Computed values

| Crystal | Symmetry | Case | Method | Remark | Result |
|---|---|---|---|---|---|
| rutile TiO2 | P42/mnm | vacancy of Ti, net spin 0 μB at charge -2 and 1 μB at charge -3, in a metastable form at charge -3 | HISS | one charge is never the lowest (negative U); depends on the cell's size; from an extrapolated curve; such values missed their lab check | Franck–Condon energy E$_{FC}$ in final charge state -3, from the ground-state geometry of initial charge state -2 1.09 eV; Huang–Rhys factor S for relaxation in charge state -3 from the geometry of charge state -2 16 |
| alpha-aluminium oxide | - | Ge substituting for Al, M$_{tot}$ = 0 μ_B at q = -1, M$_{tot}$ = 1 μ_B at q = -2 | HISS | one charge is never the lowest (negative U); from an extrapolated curve; such values missed their lab check | Franck–Condon energy E$_{FC}$ in final charge state -2, from the ground-state geometry of initial charge state -1 2.10 eV; Huang–Rhys factor S for relaxation in charge state -2 from the geometry of charge state -1 69 |
| wurtzite GaN | P63mc | Ge on Ga's site next to interstitial N, net spin 1 μB at charge +1 and 0 μB at charge 0 | HISS | such values missed their lab check | Franck–Condon energy E$_{FC}$ in final charge state +1, from the ground-state geometry of initial charge state 0 0.85 eV; Huang–Rhys factor S for relaxation in charge state +1 from the geometry of charge state 0 18; effective harmonic phonon energy of the q = +1 potential energy curve in the +1/0 configuration coordinate diagram 42 meV; Franck–Condon energy E$_{FC}$ in final charge state 0, from the ground-state geometry of initial charge state +1 0.74 eV; Huang–Rhys factor S for relaxation in charge state 0 from the geometry of charge state +1 17; effective harmonic phonon energy of the q = 0 potential energy curve in the +1/0 configuration coordinate diagram 39 meV |
| c-elemental silicon | - | pair made of C at an interstitial site and a substitutional Al impurity, spin-polarized, total moment 0 μB at charge state +1 and 1 μB at charge state 0, not the lowest-energy structure but a metastable one at charge state 0 | HSE | it has rearranged away from the named sites; the same atoms are lower as another defect; such values missed their lab check | Franck–Condon energy E$_{FC}$ in final charge state +1, from the ground-state geometry of initial charge state 0 0.05 eV; Huang–Rhys factor S for relaxation in charge state +1 from the geometry of charge state 0 1.9; effective harmonic phonon energy of the q = +1 potential energy curve in the +1/0 configuration coordinate diagram 25 meV; Franck–Condon energy E$_{FC}$ in final charge state 0, from the ground-state geometry of initial charge state +1 0.05 eV; Huang–Rhys factor S for relaxation in charge state 0 from the geometry of charge state +1 1.9; effective harmonic phonon energy of the q = 0 potential energy curve in the +1/0 configuration coordinate diagram 27 meV |
| monoclinic hafnium dioxide | P2$_1$/c, monoclinic | pair made of N at an interstitial site and Ti substituting for Hf, spin-polarized, total moment 0 μB at charge state -1 and 1 μB at charge state -2, not the lowest-energy structure but a metastable one at charge state -2 | DD-r2SCAN | one charge is never the lowest (negative U); such values missed their lab check | Franck–Condon energy E$_{FC}$ in final charge state -1, from the ground-state geometry of initial charge state -2 1.14 eV; Franck–Condon energy E$_{FC}$ in final charge state -2, from the ground-state geometry of initial charge state -1 1.07 eV |
| wurtzite AlN | P63mc | Ca on Al's site next to a vacancy of Al, net spin 0 μB at charge 0 and 1 μB at charge -1 | r²SCAN | a lower electronic state was found; the spin is unsure; such values missed their lab check | Franck–Condon energy E$_{FC}$ in final charge state 0, from the ground-state geometry of initial charge state -1 0.81 eV; Huang–Rhys factor S for relaxation in charge state 0 from the geometry of charge state -1 13; effective harmonic phonon energy of the q = 0 potential energy curve in the 0/-1 configuration coordinate diagram 56 meV; Franck–Condon energy E$_{FC}$ in final charge state -1, from the ground-state geometry of initial charge state 0 1.05 eV; Huang–Rhys factor S for relaxation in charge state -1 from the geometry of charge state 0 18; effective harmonic phonon energy of the q = -1 potential energy curve in the 0/-1 configuration coordinate diagram 52 meV |
| zinc blende gallium(III) arsenide | F$\bar{4}$3m, cubic | pair made of an As vacancy and C substituting for As, M$_{tot}$ = 1 μ_B at q = +1, M$_{tot}$ = 0 μ_B at q = 0 | HSE | one charge is never the lowest (negative U); from an extrapolated curve; such values missed their lab check | Franck–Condon energy E$_{FC}$ in final charge state +1, from the ground-state geometry of initial charge state 0 0.73 eV |
| HfZrO4 | Pc | Ta on Hf's site next to interstitial H, net spin 0 μB at charge 0 and 1 μB at charge -1, in a metastable form at charge -1 | r²SCAN | such values missed their lab check | Franck–Condon energy E$_{FC}$ in final charge state 0, from the ground-state geometry of initial charge state -1 0.78 eV; Huang–Rhys factor S for relaxation in charge state 0 from the geometry of charge state -1 15; effective harmonic phonon energy of the q = 0 potential energy curve in the 0/-1 configuration coordinate diagram 44 meV; effective harmonic phonon energy of the q = -1 potential energy curve in the 0/-1 configuration coordinate diagram 42 meV |